Simulation summary

Crystal; Space group; System; Functional; Density of states within about 0.4 eV of the Fermi level [states/eV per atom]
hexagonal Nb₂RuAl₃; P6₃/mmc; -; r2SCAN+SOC; 0.621
hexagonal Ti₃Se₄; P6₃/m; gallium-on-titanium substitution, 8.33% Ga-doped; HISS; 0.282
monoclinic Ba₃Pt₇Sn₂; C2/m; -; r2SCAN+SOC; 0.392
tetragonal TaRuCo₂; I4/mmm; neutral tantalum-site vacancy, periodic cell with 32 atoms; BEEF-vdW; 1.280
Hf2GaAl3; R-3m; -; DFT-PBEsol; 0.361
Sn2Te3; R-3m; -; DFT-HSE06; 0.390
Pt7Cu2; P-31m; Au substituting for Cu, 1 in 6; DFT (LDA); 1.139
Y2RuAgC; P4/mmm; Pt substituting for Ag, 1 in 6; DFT-PBEsol; 0.484
Mg2Au9Ag; P4/mmm; neutral Ag interstitial, 48-atom cell; r2SCAN+SOC; 0.289
rhombohedral BaCuZnAl; R3m; neutral hydrogen interstitial defect, periodic cell with 32 atoms; v2-sregTM; 0.500
Zr2AgZn6; P6/mmm; neutral Zr-on-Zn antisite, 27-atom cell; DFT-PBEsol; 0.522
ZrNi2Si2; I4/mmm; Sn substituting for Ni, 1 in 10; MS1; 0.425